orthorhombic Cu2SiO3 (space group Cmc21), +1.6% (100) biaxial strain by rVV10 => lowest optical phonon frequency at Γ (imaginary shown as negative) 58.76 1/cm